First-principles data

| crystal | space group | method | energy of mixing from Mg2SeTe and Mg2STe in the P3m1 structure [meV/atom] |
|---|---|---|---|
| trigonal Mg₆S₂SeTe₃ | P31m | DFT-HSE06 | -1.145 |